Formula, Space group, Case, Theory, Electron work function [eV]
Mo3Ti (010) surface, Immm, 6.6 Å thick, DFT (LDA), 5.11
Sc2SbSe (11-20) surface, P-6m2, 3.9 Å thick, DFT (LDA), 4.53